DFT results

compound  symmetry  case  functional  remark  result
amorphous indium zinc oxide with an atomic In:Zn ratio of 1:1  -  Zn atom (bonded to 4 O; 3.00 Å from the defect) at an O vacancy (charge +2; the missing O was bonded to 1 In and 3 Zn; nearest metals Zn at 2.3 Å, Zn at 2.3 Å, Zn at 2.5 Å, In at 2.5 Å and Zn at 3.0 Å)  r2SCAN  not checked against measurements; a learned potential made the glass; without the cell's charged background, about 0.2 eV higher per unit of positive charge; with the core hole its sign may differ  initial-state Zn 1s binding-energy shift (relative to its element's mean in the defect-free film) -0.04 eV; initial-state Zn 1s binding-energy shift (relative to the same atom without the defect) 0.05 eV
monoclinic hafnium dioxide  -  vanadium on the hafnium site, spin-polarized, total moment 0 μB at charge state +1 and 1 μB at charge state 0  DD-r2SCAN  -  transition level above valence band (+1/0) 1.84 eV; transition level below conduction band (+1/0) 4.74 eV
amorphous gallium zinc oxide with an atomic Ga:Zn ratio of 1:1  -  Ga atom (neighbours O at 1.81, 1.81, 1.83 and 1.88 Å; nearest metal Zn at 2.93 Å; 2.37 Å from the defect) at interstitial H (charge +1; as a hydroxyl; nearest metals Ga at 2.4 Å, Ga at 2.5 Å, Ga at 2.5 Å, Zn at 2.6 Å and Zn at 2.7 Å)  r2SCAN  such values missed their lab check; a learned potential made the glass  quadrupole coupling C_Q of ⁷¹Ga 15.5 MHz; field-gradient asymmetry η 0.74
the gas-phase ion-pair formation e⁻ + CoCp(CO)(PH3) → CoCp(CO)⁻ + PH3⁺ + e⁻  -  -  ωB97M-V//ωB97X-D3(BJ)  not checked against measurements; the double hybrid and the other functionals disagree; spin-contaminated  thermochemical threshold energy at 0 K 9.73 eV
clean C54-TiSi2(001)  -  reaction C3H9Si* + H2O → C3H10Si + OH* at a full inhibitor layer of (dimethylamino)trimethylsilane (bound by SiMe3(NMe2) → SiC3H9* + C2H6N*; 1.3 per nm²), 1.57 nm² periodic slab, gas held at 10 Pa  transition-state theory on rev-vdW-DF2//r2SCAN+rVV10  r2SCAN+rVV10 missed its lab check on layers' densities and losses; the slab has a lower form; with estimated vibrations  log10 of the net rate per site in s⁻¹, ignoring competing reactions (150 °C) 2.9; log10 of the net rate per site in s⁻¹, ignoring competing reactions (250 °C) 2.5; log10 of the net rate per site in s⁻¹, ignoring competing reactions (350 °C) 2.3; log10 of the net rate per site in s⁻¹, ignoring competing reactions (450 °C) 2.2
single Cl2 molecule on free-standing 1L h-BN with a triangular N-centred four-atom vacancy whose 6 edge atoms are replaced by O  -  at the transition state for permeation  r2SCAN+rVV10  -  widening of the opening (mean in-plane move of the nearest atoms away from the guest) 0.07 Å; largest displacement of an atom of the sheet 0.69 Å; deformation energy of the sheet 0.48 eV; net spin moment 0.00 μB
amorphous form of InGaZnO4  -  Ga atom (bonded to 4 O; 3.72 Å from the defect) at an O vacancy (charge 0; the missing O was bonded to 2 In and 1 Ga; nearest metals In at 1.4 Å, Ga at 1.7 Å, In at 2.2 Å, Ga at 3.7 Å and Ga at 3.7 Å)  r2SCAN  such values missed their lab check; a learned potential made the glass  quadrupole coupling C_Q of ⁷¹Ga 9.4 MHz; field-gradient asymmetry η 0.89
hafnium zirconate (HfZrO4)  No. 7  Vac(O)-C(O) complex, polar orthorhombic phase, Hf and Zr in alternate (001) planes, charge -1, spin 1/2, on the O site with 1 Hf and 2 Zr at a mean 2.11 Å and the O site with 2 Hf and 2 Zr at a mean 2.19 Å, about C1 symmetry, nucleus: Hf with 5 O at 2.08 to 2.21 Å and 1 C at 2.12 Å, 3.93 Å from the atom with the most spin  r2SCAN on HSE06 geometries  this charge is never the stable one; the isotropic part lacks core polarization  isotropic ¹⁷⁷Hf hyperfine coupling a 29.4 MHz; axial ¹⁷⁷Hf hyperfine coupling b (A∥ = a + 2b) 5.26 MHz
ZnEt2 adsorbed on Ge(100)-(2×1), with one Cl on each dimer atom  -  coverage 0.78 per nm², reacted: split into ZnC2H5Cl (with Cl from the surface, unbound) and C2H5 (on Ge), 1 Zn-C bond opened  HSE06-D3//r2SCAN+rVV10  not checked against measurements; other products may be lower  reactive adsorption energy from the gas (negative if exothermic) -1.72 eV
amorphous Si3N4 with 4.3 NH2 and 4.3 NH per 100 Å² of surface  -  (1,3-cyclohexadiene)(p-cymene)ruthenium adsorbed on a full inhibitor layer of acetic acid (bound by AcOH + NH2* → C2H3O2* + NH3; 4.3 per nm²), 1.16 nm² periodic slab, gas held at 10 Pa  transition-state theory on HSE06-D3(BJ)//r2SCAN+rVV10  not checked against measurements; one patch of a glass that a learned potential made; the slab has a lower form; with estimated vibrations  log10 of the equilibrium fractional coverage by the intact molecule, ignoring reactions (250 °C) -6.4
3C-carborundum  -  Ni(Si) center, q = -1, S = 3/2, without phonon–carrier scattering, n_def = 1×10²⁰ cm⁻³  r2SCAN + T-matrix and Boltzmann transport  this method missed its lab check on dopants that give free carriers; the defect's scattering is probably a little low; leaves out scattering by the defect's spin or reorientation; may not be converged in the phonon mesh  lattice thermal conductivity at 300 K (with only the defect's force-constant change) 353 W/(m K)
M-phase (P21/c) ZrO2 (-111) film with 5 layers of metal ions and vacuum on both sides  -  each surface carrying 6 added H2O per 44 Å²  r2SCAN+rVV10  not checked against measurements  effective coordination number in cation layer 1 (counted from the surface, mean of both faces) 6.8; effective coordination number in cation layer 2 (counted from the surface, mean of both faces) 6.7; effective coordination number in cation layer 3 (counted from the surface, mean of both faces) 6.7